{"formula": "(2×1)-reconstructed Si(100) surface with one Si–OH and one Si–H per dimer, all Si–OH on the same side of the row", "case": "Hf atom (in Cl2Hf; bonded to 2 Cl, and to 2 O of the surface) of the adsorbed product of the step O-H* + O-HfCl3* → (O)2HfCl2* + HCl (earlier: HfCl4 binds at O-H and loses Cl as HCl), adsorbed at an areal density of 0.85/nm²", "xc": "HSE06 ΔSCF on r²SCAN+rVV10 geometries", "remark": "not checked against measurements; the product may have lower forms; less sure, as electrons probably drifted into a level that the hole pulls down; less sure for a transition metal in a compound", "Hf 4f7/2 core-level shift with respect to Hf bound to 4 Cl atoms in gaseous HfCl4 [eV]": -2.72}
{"formula": "gas-phase reaction Al(CH3CH(CH3)O)(CH3)2 + Si(O)(OSiH3)3 → Al(CH3CH(CH3)O)(CH2)(CH3) + Si(OH)(OSiH3)3", "case": "second reactant: a molecular model of a non-bridging oxygen, which is an Si-O radical; surface modeled: silica", "xc": "collision theory for hard spheres 5 Å across", "remark": "not checked against measurements; no saddle was found, and the real rate may be far lower; the pair has a much lower bound form, so the molecule may stay on the site instead; the pair may be trapped as a complex", "upper-bound log₁₀[k∞(100 °C)/(cm³ molec⁻¹ s⁻¹)]": -9.6, "upper-bound log₁₀[k∞(200 °C)/(cm³ molec⁻¹ s⁻¹)]": -9.5, "upper-bound log₁₀[k∞(300 °C)/(cm³ molec⁻¹ s⁻¹)]": -9.5, "upper-bound log₁₀[k∞(400 °C)/(cm³ molec⁻¹ s⁻¹)]": -9.5}
{"formula": "alpha-alumina", "case": "Au_i, at the chemical-potential limit giving the lowest formation energy, Δμ(Au) = 0 eV (elemental reference)", "xc": "r²SCAN with HSE06 band edges", "remark": "a lower state may be missing; an unsure finite-size correction; the guest may have taken a host atom's site; not checked against measurements", "charge-state +5 formation energy (EF at the VB maximum) [eV]": -0.38, "charge-state +4 formation energy (EF at the VB maximum) [eV]": 0.25, "charge-state +3 formation energy (EF at the VB maximum) [eV]": 1.63}
{"formula": "In-Ga-Zn oxide (amorphous, 1:3:6 metal atomic ratio)", "case": "O atom (neighbours Ga at 1.93 Å (which has 4 O), Zn at 1.96 Å (3 O), Zn at 1.97 Å (4 O), In at 2.25 Å (6 O); 2.26 Å from the defect) at an O vacancy (charge 0; the missing O was bonded to 2 In, 1 Ga and 1 Zn; nearest metals Zn at 1.8 Å, In at 1.8 Å, Ga at 2.3 Å, In at 2.6 Å and Zn at 3.3 Å)", "xc": "LAK ΔSCF on r²SCAN geometries", "remark": "not checked against measurements; a learned potential made the glass; it may ionize in a larger cell", "ΔBE(O 1s) relative to the O mean in the defect-free film [eV]": -0.18}
{"formula": "single N-for-Co substitution 0.9 Å under the mixed Co–Si termination of CoSi(100)", "case": "N displaced from the lattice site after relaxation", "xc": "rev-vdW-DF2", "remark": "metastable, as the impurity lies over 1 eV lower away from the site", "Δz of N from the topmost clean-surface atoms (positive outward) [Å]": -0.68, "shift of N from its lattice site [Å]": 1.08, "nearest-neighbor N–Si distance [Å]": 1.79, "nearest-neighbor N–Co distance [Å]": 2.18, "Bader charge on N [e]": -1.94, "largest shift in a host atom's position [Å]": 0.47}
{"formula": "CuAl", "sg": "C2/m, monoclinic", "case": "Vac_Cu, Cu site, Wyckoff position 4i, nearest neighbor Al at 2.38 Å, β = 125°", "xc": "DFT (r2SCAN)", "ΔV_rel, 240-site supercell [Å^3]": -5.5, "distance from the vacancy to the nearest Al atom [Å]": 2.16}
{"formula": "gas-phase reaction SeHPh → SeH + Ph", "xc": "ωB97M(2)//PBE0-D3(BJ)", "remark": "not checked against measurements", "bond strength as the dissociation enthalpy at T = 298 K [kJ mol⁻¹]": 319.9}
{"formula": "reaction CH2C(CH)CH2* + O* → CH2C(C)CH2* + OH* on the Ru(0001) surface", "xc": "harmonic transition-state theory on optB88-vdW//rev-vdW-DF2", "remark": "the same calculation in rev-vdW-DF2 missed its lab check on barriers", "log10(kf/s⁻¹) at 200 °C, per site at unit coverages": -1.8, "log10(kf/s⁻¹) at 300 °C, per site at unit coverages": 0.9, "log10(kf/s⁻¹) at 400 °C, per site at unit coverages": 2.7, "log10 of the reverse rate constant in s⁻¹ at 300 °C, per site at unit coverages": 4.2}